| crystal | space group | case | theory | remark | result |
|---|---|---|---|---|---|
| clean Si(001)-2x1 | - | neutral Al atom on Si's site, 2.36 nm² surface cell | RPBE//r2SCAN+rVV10 | r2SCAN+rVV10 missed its lab check; may include the trapping of the dopant's carrier | segregation energy from the ninth atomic layer to the top atomic layer (negative if favourable) -1.07 eV; segregation energy from the ninth atomic layer to the second atomic layer (negative if favourable) -0.61 eV; segregation energy from the ninth atomic layer to the third atomic layer (between the dimer rows) (negative if favourable) -0.39 eV; segregation energy from the ninth atomic layer to the fourth atomic layer (between the dimer rows) (negative if favourable) -0.21 eV; segregation energy from the ninth atomic layer to the sixth atomic layer (negative if favourable) -0.01 eV |
| splitting of chemisorbed SiI2 into adsorbed SiI and an iodine adatom on Si-terminated WSi2(112) with the tetragonal structure | - | - | rev-vdW-DF2 | this method missed its lab check; a pose with a barely broken bond is lower; the saddle is mainly another motion than the bond's breaking | activation barrier from the adsorbed reactant 0.05 eV |
| a-SiN:H with 20 at.% H (Si44N62H26 model) | - | reaction Si-N + NH3 → Si-NH2 + H-N of one molecule with one Si-N bond, in the reaction product formed at one typical 1.75 Å bond, where the attacked Si had 4 N ligands and the departing N bound 3 Si at 116° and 125° to that bond | r2SCAN+rVV10 | the glass is a bond-switching model; the attacked bond doesn't fully break | Bader charge of the attacked Si 3.10 e; Bader charge of the leaving N -2.01 e; Bader charge of the molecule's N -1.50 e; Bader charge of the transferred H 0.45 e |
| monoclinic HfO2 | P21/c | interstitial Ru, net spin 1 μB at charge -1 and 0 μB at charge -2 | HISS | one charge is never the lowest (negative U); such barriers missed their lab check, and real ones can be far lower | classical capture barrier from the configuration-coordinate curves (electron capture at charge -1) 0.00 eV; Marcus capture barrier (electron capture at charge -1) 0.00 eV |
| wurtzite aluminium nitride | - | O incorporated on the N sublattice next to C incorporated on the N sublattice, ground-state structure at each charge state q | HSE06 | the pair may not be bound; not checked against measurements | transition level above the valence band top at a hydrostatic volume change of -1.5% (+2/+1) 0.185 eV; transition level above the valence band top at a hydrostatic volume change of +1.5% (+2/+1) 0.235 eV; transition level above the valence band top at +2% biaxial strain in the (001) plane (+2/+1) 0.052 eV; transition level above the valence band top at -1% strain under uniaxial stress along [100] in the most favourable orientation (+2/+1) 0.279 eV; transition level above the valence band top at +1% strain under uniaxial stress along [100] in the most favourable orientation (+2/+1) 0.197 eV |
| low-density amorphous InGaZnO4 (4.75 g/cm³) | - | H atom (neighbours Ga at 1.64 Å (which has 3 O), In at 2.11 Å (4 O); nearest O at 2.66 and 2.85 Å) at an O vacancy holding two H (charge +2; as one H on metal and a hydroxyl; the missing O was bonded to 1 In, 1 Ga and 1 Zn; nearest metals Ga at 1.8 Å, In at 2.1 Å, Zn at 2.6 Å, Ga at 3.1 Å and Zn at 3.8 Å) | r2SCAN | such values missed their lab check, which had only other elements; a learned potential made the glass | quadrupole coupling C_Q of ²H 0.067 MHz; field-gradient asymmetry η 0.14 |
| clean Mo(110) | - | In atom (in C2H6In; bonded to 2 C, and to 4 Mo of the surface) of the adsorbed product of the step InMe3 → InMe2* + Me*, coverage 0.89 × 10¹⁴ cm⁻² | PBEsol ΔSCF on r2SCAN+rVV10 geometries | not checked against measurements; the product may have lower forms | core-level In 3d5/2 binding-energy shift (relative to In bonded to 3 C in gaseous InMe3, after adding the adsorbate-free surface's work function) -1.99 eV |
| bare Mo(110) versus amorphous SiO2 with 4.1 OH per nm² | - | initial uptake of MoOF4 with no inhibitor, precursor at 10 Pa | transition-state theory on r2SCAN+rVV10 (no better than guessing on published processes) | this method missed its lab check on sticking probabilities; first steps on ideal surfaces, not a film's selectivity; one patch of a glass that a learned potential made; the slab has a lower form; this approach missed its lab check on selectivity; uptake on Mo(110) may be too high | log10 of the uptake rate on Mo(110) over that on SiO2 (250 °C) 0.0; log10 of the uptake rate on Mo(110) over that on SiO2 (400 °C) 0.5; log10 of the uptake rate on Mo(110) over that on SiO2 (550 °C) 1.1 |
| reaction SiCl2(CO)(g) → SiCl(CO)(g) + Cl(g) | - | - | r2SCAN-D4//ωB97X-D3(BJ) | not checked against measurements | bond dissociation energy at 0 K 3.44 eV |
| a-SiO2 with an OH site density of 4.1 sites/nm² | - | reaction [C2H3O2]* + HfCl4 → Cl* + [C2H3O2]HfCl3 at a full inhibitor layer of acetic acid (bound by AcOH + OH* → C2H3O2* + H2O; 3.4 per nm²), less one molecule per cell,, supercell area 1.45 nm², p_gas = 10 Pa | transition-state theory on HSE06-D3(BJ)//r2SCAN+rVV10 | not checked against measurements; one patch of a glass that a learned potential made; the slab has a lower form; with estimated vibrations | log10 of the net rate per site in s⁻¹, ignoring competing reactions (150 °C) -5.1; log10 of the net rate per site in s⁻¹, ignoring competing reactions (250 °C) -3.3; log10 of the net rate per site in s⁻¹, ignoring competing reactions (350 °C) -2.9 |
| an adatom of Na on free-standing monolayer 1T-SnS2 | - | - | rev-vdW-DF2 | depends on the cell's size; not checked against measurements | binding energy of the free neutral atom to the sheet (positive if bound) 2.48 eV |
| gas-phase dissociative electron attachment e⁻ + CrO2HEt → CrO2H + C2H5⁻ | - | - | PBE0-D3(BJ)//ωB97X-D3(BJ) | not checked against measurements; the double hybrid and the other functionals disagree | thermochemical threshold energy at 0 K 2.65 eV |
| germanium | Fd-3m | Sb_Ge at the ESF on the (111) plane, 0 charge state, its own carrier present, heavy-doping regime | HSE06 on r2SCAN geometries (VASP) | not checked against measurements; the cell has little or no gap | segregation energy (on the site nearest the fault plane, negative if bound) -0.018 eV; segregation energy (on the lowest site near the fault, negative if bound) -0.048 eV |
| amorphous In-Ga-Zn oxide (In:Ga:Zn = 1:4:1) | - | O atom (bonded to 1 In, 1 Ga and 1 Zn; 3.32 Å from the defect) at interstitial H (charge +1; as a hydroxyl; nearest metals Ga at 2.4 Å, Ga at 2.6 Å, In at 2.6 Å, Ga at 2.8 Å and Ga at 2.9 Å) | LAK on r2SCAN geometries | such values missed their lab check; a learned potential made the glass; includes a lasting rearrangement of the glass | quadrupole coupling C_Q of ¹⁷O 4.94 MHz |
| the gas-phase reaction Ru(C6H6)(tmm) → Ru(tmm) + C6H6 | - | tmm: trimethylenemethane | ωB97M-V//PBE0-D3(BJ) | not checked against measurements; unsure, as CCSD(T) disagrees | reaction enthalpy at 298 K 278.6 kJ/mol |
| formation of CH3COOH and GeF2(OH)(SiH3) from CH3C(O)OOH and GeHF2(SiH3) in aqueous solution | - | 1 molar in pure water, molecules treated as undissociated, explicit solvent omitted | LC-ωPBE-D3(BJ)/SMD//B3LYP-D4 | checked against only a few measurements | Gibbs energy of reaction at 25 °C -386.3 kJ/mol |